Simulation summary

A sheet of W2S3Se was studied in GGA-PBEsol, where its hole eff. mass (directional harmonic avg.) equals 0.426 mₑ.

PrMn4C4 (P42/n) was studied in GGA-PBE, where its E_form equals -0.02 eV per atom.

Bi2FeNiO6 (R3) was studied in PBE+U, where its E_form equals -1.50 eV per atom.

In2Ga2Sb3P (R3m) (+3% [11-20] uniaxial strain) was studied in GGA-PBE, where its length of lattice vector a equals 4.444 angstrom, its lattice parameter c equals 42.84 angstrom, its volumetric mass density equals 5.100 g/cm3, its average distance from each atom to its closest neighbor equals 2.630 angstrom, its minimum first-shell coordination distance d_min of In equals 2.662 angstrom and its distance from indium to the furthest atom in its first coordination sphere equals 2.887 angstrom.

Within PBE+D3(BJ), VPtSe4 (P2/m) (at 1 GPa) is found to have a D(E) averaged from about 0.2 eV below to about 0.2 eV above EF of 0.501 states/eV per atom, a spin polarization near EF of 59.21 % and a largest local magnetic moment (spin contribution) of 1.336 Bohr magnetons.

WMoN2 (P-3m1) was studied in GGA-PBEsol, where its D(E) averaged from about 0.2 eV below to about 0.2 eV above EF equals 0.431 states/eV per atom and its avg. Fermi velocity vF equals 7.474 10⁵ m/s.

GeSi7 (Pmm2) (sheared by +3% between the [100] and [010] axes) was studied in DFT-LDA, where its theoretical smallest direct gap equals 0.504 eV.

Within GGA-PBE, Pb2O3 (P2_1/c) (remark: doubtful) is found to have an effective mass of electrons of 1.61 mₑ.

Within GGA-PBEsol, Ag3Zn3CdSn (Pmm2) (+1.6% biaxial strain in the (100) plane, other dimensions held) is found to have an average distance from each atom to its closest neighbor of 2.758 angstrom, a minimum first-shell coordination distance d_min of Sn of 3.051 angstrom and a distance from tin to the furthest atom in its first coordination sphere of 3.401 angstrom.

Nb (Fm-3m) was studied in GGA-PBE, where its D(E) averaged from about 0.2 eV below to about 0.2 eV above EF equals 1.530 states/eV per atom and its energy relative to the body-centred cubic (bcc) structure equals 320.8 meV per atom.

Nb2CB (R-3m) (in the unit cell of Mo2CB) was studied in GGA-PBE, where its D(E) averaged from about 0.2 eV below to about 0.2 eV above EF equals 0.373 states/eV per atom and its avg. Fermi velocity vF equals 5.201 10⁵ m/s.

Within GGA-PBE, InGa2Al5N8 (P-42m) (-0.5% biaxial strain in the (001) plane) is found to have a length of lattice vector a of 4.498 angstrom, a lattice parameter c of 9.062 angstrom, a volumetric mass density of 4.540 g/cm3, an average distance from each atom to its closest neighbor of 1.930 angstrom, a minimum first-shell coordination distance d_min of Al of 1.902 angstrom and a distance from aluminum to the furthest atom in its first coordination sphere of 1.915 angstrom.

Within PET-OMat-S (machine-learned potential), Mn2Fe2PtNi3 (Amm2) is found to have an E_form of -0.08 eV per atom.

InCuSc2O4 (P-6m2) was studied in r²SCAN, where its min. optical phonon freq. at Γ (imag. as negative) equals 47.82 1/cm.

Within GGA-PBE, Rb6GaAlO6 (Cm) (-1.2% biaxial strain in the (001) plane) is found to have a V/N of 20.5 Å^3/atom.

Within HSE06@PBE, PbCdSe2 (R3m) is found to have a theoretical VBM–CBM gap of 1.64 eV.

BiSbO2Te2 (Cmmm) was studied in PET-OMat-S (machine-learned potential), where its V/N equals 24.3 Å^3/atom.

Pt2Mo-type VNi2 (Immm) (-1.5% biaxial strain in the (100) plane, other dimensions held) was studied in DFT-LDA, where its theoretical VBM–CBM gap equals 0.00 eV.

Within r²SCAN, TiMo4Cr3N8 (P3m1) (biaxial ε∥ = -1.5%, (0001) plane) is found to have a strain along the (0001) plane normal of 0.812 %.

Within r²SCAN, NbZrO4 (Pmn21) is found to have a D(E) averaged from about 0.4 eV below to about 0.4 eV above EF of 0.379 states/eV per atom.

Within r²SCAN, HfNbN2 (P-6m2) (at 5 GPa) is found to have a D(E) averaged from about 0.2 eV below to about 0.2 eV above EF of 0.330 states/eV per atom and an avg. Fermi velocity vF of 4.767 10⁵ m/s.

Within GGA-PBEsol, GaAl2N3 (P3m1) (P3m1 order with 17% unlike pairs) is found to have a V/N of 10.8 Å^3/atom.

RbVCrO6 (Imma) (at 2 GPa) was studied in r2SCAN+rVV10, where its theoretical VBM–CBM gap equals 0.78 eV.

Within GGA-PBEsol, NiAl2 (P-3m1) (-0.8% [0001] uniaxial strain) (remark: doubtful) is found to have an avg. Fermi velocity vF of 5.879 10⁵ m/s.